Simulation summary

CdCoS2 [R3m] was studied in optB88-vdW, where its density of states N(E) averaged over approximately E$_{F}$ ± 0.2 eV equals 0.580 states/eV per atom, its avg. Fermi velocity v$_{F}$ equals 2.543 10⁵ m/s, its DOS spin polarization near E$_{F}$ equals -19.23 % and its maximum atom-resolved spin moment equals 1.797 μB.
SbTe [Fm-3m, No. 225] was studied in LDA (remark: doubtful), where its density of states N(E) averaged over approximately E$_{F}$ ± 0.2 eV equals 0.659 states/eV per atom and its avg. Fermi velocity v$_{F}$ equals 13.31 10⁵ m/s.
Within r²SCAN, Ni$_{4}$GeSi$_{3}$ [R3, No. 146] ((0001)-plane biaxial strain: +0.5%) is found to have a density of states N(E) averaged over approximately E$_{F}$ ± 0.2 eV of 0.332 states/eV per atom.
Sn$_{2}$Pd$_{3}$Ag$_{3}$ [Pm, No. 6] was studied in AM05, where its density of states N(E) averaged over approximately E$_{F}$ ± 0.2 eV equals 0.356 states/eV per atom.
Within rev-vdW-DF2, Nb$_{2}$SeTe$_{3}$ [P3m1, No. 156] is found to have a density of states N(E) averaged over approximately E$_{F}$ ± 0.2 eV of 1.052 states/eV per atom, a G$_{H}$ of 15.69 GPa, an E$_{VRH}$ of 41.41 GPa, an elastic stiffness constant C$_{11}$ of 104.1 GPa, an elastic stiffness constant C$_{12}$ of 36.06 GPa and an elastic stiffness constant C$_{13}$ of 12.26 GPa.
Within r²SCAN, V$_{2}$Ti$_{3}$N$_{5}$ [R-3m, No. 166] (under an applied pressure of 20 GPa) (remark: doubtful) is found to have a density of states N(E) averaged over approximately E$_{F}$ ± 0.2 eV of 0.447 states/eV per atom.
D022 Al$_{3}$V [I4/mmm, No. 139] was studied in PBE (remark: doubtful), where its density of states N(E) averaged over approximately E$_{F}$ ± 0.2 eV equals 0.207 states/eV per atom.
ReCl6 [R-3] (-2% uniaxial strain along [0001]) was studied in r2SCAN+rVV10, where its density of states N(E) averaged over approximately E$_{F}$ ± 0.2 eV equals 0.493 states/eV per atom, its DOS spin polarization near E$_{F}$ equals 99.90 %, its maximum atom-resolved spin moment equals 0.930 μB, its strain energy per atom equals 1.473 meV/atom and its σ (uniaxial, tension positive) equals -0.868 GPa.
Within r²SCAN, NbTiO$_{4}$ [Cmmm, No. 65] is found to have a density of states N(E) averaged over approximately E$_{F}$ ± 0.2 eV of 0.557 states/eV per atom and a ΔE (vs. P-421m phase) of 3.68 meV/atom.
In$_{2}$PSb [P3m1, No. 156] was studied in r2SCAN+D4, where its density of states N(E) averaged over approximately E$_{F}$ ± 0.2 eV equals 0.025 states/eV per atom.
HgSnSeTe [Pmm2, No. 25] was studied in WC, where its density of states N(E) averaged over approximately E$_{F}$ ± 0.2 eV equals 0.210 states/eV per atom and its avg. Fermi velocity v$_{F}$ equals 6.677 10⁵ m/s.
MnFeB2 [P21/m] (+1% biaxial strain in the (001) plane) was studied in PBEsol, where its density of states N(E) averaged over approximately E$_{F}$ ± 0.2 eV equals 0.518 states/eV per atom, its DOS spin polarization near E$_{F}$ equals -55.86 %, its maximum atom-resolved spin moment equals 1.662 μB, its strain energy per atom equals 2.428 meV/atom and its mean in-plane stress (negative in compression) equals 4.875 GPa.
Within PBE, Mo$_{3}$W [P2/m, No. 10] (under uniaxial strain of +3% in the [100] direction) is found to have a density of states N(E) averaged over approximately E$_{F}$ ± 0.2 eV of 0.585 states/eV per atom, an avg. Fermi velocity v$_{F}$ of 6.906 10⁵ m/s, a strain energy per atom of 11.58 meV/atom and a σ (uniaxial, tension positive) of 7.911 GPa.
Within PBEsol, dhcp Al (under an applied pressure of 3 GPa) is found to have a density of states N(E) averaged over approximately E$_{F}$ ± 0.2 eV of 0.394 states/eV per atom and an avg. Fermi velocity v$_{F}$ of 12.98 10⁵ m/s.
Within r²SCAN, ZrTiSi4 [F222] (+3.38% shear strain between [010] and [100]) is found to have a density of states N(E) averaged over approximately E$_{F}$ ± 0.2 eV of 0.340 states/eV per atom.
Ga$_{3}$PSb$_{2}$ [P3m1, No. 156] was studied in PBEsol+D3(BJ), where its density of states N(E) averaged over approximately E$_{F}$ ± 0.2 eV equals 0.046 states/eV per atom.